Simulation summary

Formula & Space group & Functional & Remark & Formation enthalpy [eV per atom] \\
\hline
IrNi$_3$GeSi$_3$ & Pm & r²SCAN & doubtful: it includes the strain energy of another functional's geometry & -0.47 \\
Cd2Zn5O7 & R3m & PBE+D2 & doubtful: it includes the strain energy of another functional's geometry & -1.32 \\